According to PBEsol + Landauer transport, Ta at the (210)[001] Σ5 STGB of bcc W (sitting substitutionally on W positions, solute excess counted as 1.11 solute atoms per nm²) (remark: the same calculation in r2SCAN missed its lab check on pure metals' clean boundaries; may not be converged) has an impurity-induced excess boundary resistance (resistance × area) of -0.020 fΩ m², a Sharvin-corrected specific resistance of 1.31 fΩ m², an electron reflection coefficient R (mean) of 55.1 % and a specific Landauer conductance (per unit area) of 0.4193 ×10¹⁵ S/m².

According to PBEsol + Landauer transport, the magnesium impurity at a Σ13 (510)/[001] symmetric tilt grain boundary in face-centered cubic copper (sitting substitutionally on Cu positions, solute excess counted as 1.02 solute atoms per nm²) (remark: the same calculation in r2SCAN missed its lab check on pure metals' clean boundaries; may not be converged) has an impurity-induced excess boundary resistance (resistance × area) of 0.005 fΩ m², a Sharvin-corrected specific resistance of 0.116 fΩ m², an electron reflection coefficient R (mean) of 11.7 % and a specific Landauer conductance (per unit area) of 1.001 ×10¹⁵ S/m².